DFT results

When the (N_P + Te_P) complex in zinc-blende gallium phosphide [#216] (Cs-symmetric defect, net charge +1) is calculated with PBEsol at r2SCAN's lattice, the average N–Ga bond length (4 bonds of the defect N, 64-site supercell, single k-point) is 2.052 Å.